Computed values

formula & symmetry & method & computed bandgap energy [eV] \\
\hline
ZnHg3P8 & C2/m & MS-PBEl & 0.00 \\
K$_{2}$ZrBr$_{5}$Cl & I4mm, #107 & DD-RSH-CAM & 5.39 \\